DFT results

With r2SCAN+D3(BJ), we obtain for ordered In2S0.5Se1.5Te (R3m, rhombohedral) a calculated band gap of 0.0 eV.
Calculations on CH3N3O2Se (P-1, triclinic) (at 2 gigapascals) with HSE06+D3(BJ) yield a calculated band gap of 4.9 eV.